Simulation summary

MACE-MPA-0 (machine-learned potential) predicts that Mn3Cu3SbP2 in P-6 (remark: not the ground state) has a lowest optical-branch frequency at the BZ center (negative for an imaginary mode) of 75.44 1/cm.

r2SCAN meta-GGA gives triclinic lithium gallium molybdenum oxide (LiGaMo2O8) in P-1, no. 2 (under biaxial strain of -1.2% in the (010) plane) a lowest optical-branch frequency at the BZ center (negative for an imaginary mode) of 73.47 1/cm, a mean electronic dielectric constant ε∞ of 3.603 and a n_avg (long-wavelength limit, mean over directions) of 1.898.

DFT (PBEsol) gives cubic NaO3Cl a lowest optical-branch frequency at the BZ center (negative for an imaginary mode) of 69.43 1/cm, a mean electronic dielectric constant ε∞ of 2.428, a n_avg (long-wavelength limit, mean over directions) of 1.558 and a birefringence Δn (ne − no) of 0.000. Measurements on it find an electronic permittivity of 2.26 (square of refractive index, labelled sodium D line) and a refractive index of 1.5127 (cubic, single crystal, at 656 nm).

DFT (PBE) gives orthorhombic Si2N2O in Cmc2_1, no. 36 (uniaxial [010] strain of +2%) a lowest optical-branch frequency at the BZ center (negative for an imaginary mode) of 167.2 1/cm, a mean electronic dielectric constant ε∞ of 3.361 and a n_avg (long-wavelength limit, mean over directions) of 1.833. Measurements on unstrained Si2N2O (sinoite, Cmc21) find a refractive index of 1.855 (at 589 nm, middle principal value).

MACE-MPA-0 (machine-learned potential) predicts that trigonal HfTa3C2As2 in P3m1, no. 156 has a lowest optical-branch frequency at the BZ center (negative for an imaginary mode) of 50.90 1/cm.

PET-OMat-S+D3(BJ) (machine-learned potential) predicts that trigonal ordered ZnSe0.5Te0.5 in P3m1, no. 156 has a lowest optical-branch frequency at the BZ center (negative for an imaginary mode) of 23.60 1/cm.

rigid-ion Morse (force field) gives orthorhombic ordered Ba0.5Sr0.5TiO3 in Amm2, no. 38 (under biaxial strain of -2.4% in the (001) plane) (remark: doubtful) a lowest optical-branch frequency at the BZ center (negative for an imaginary mode) of 118.2 1/cm.

MACE-MPA-0 (machine-learned potential) predicts that tetragonal zirconium iron bismuth telluride (Zr2FeBiTe2) in P-4m2, no. 115 has a lowest optical-branch frequency at the BZ center (negative for an imaginary mode) of -40.45 1/cm.

DFT (PBEsol) predicts that trigonal Al-Cu compound Al2Cu in P-3m1, no. 164 (under biaxial strain of +3% in the (11-20) plane) has a lowest optical-branch frequency at the BZ center (negative for an imaginary mode) of 139.5 1/cm.

MACE-MPA-0+D3(BJ) (machine-learned potential) predicts that BaSrBi4O12 in P2/m has a lowest optical-branch frequency at the BZ center (negative for an imaginary mode) of 37.36 1/cm.

MACE-MPA-0 (machine-learned potential) gives hexagonal ordered Zr0.5Hf0.5N in P-6m2, no. 187 a lowest optical-branch frequency at the BZ center (negative for an imaginary mode) of 149.3 1/cm.

r2SCAN meta-GGA gives rhombohedral AlBN2 in R3m, no. 160 a lowest optical-branch frequency at the BZ center (negative for an imaginary mode) of 317.3 1/cm.